First-principles data

1. methylated amorphous SiO2 (a model of SiOCH), with 2.8 Si-CH3 and 1.4 OH per nm², reaction O-H* + MoCp2H2 → O-MoH2(C5H5)* + CpH (MoCp2H2 = bis(cyclopentadienyl)dihydridomolybdenum), 1.45 nm² cell: r²SCAN+rVV10 (remark: not checked against measurements; one patch of a glass that a learned potential made; the slab may have a lower form) reaction energy from the separated reactants to the adsorbed products -0.25 eV, reaction energy from the separated reactants to the separated products 1.25 eV, energy of the separated products relative to the separated reactants, with surface annealing 1.00 eV, reaction energy for desorption of the gaseous product 1.49 eV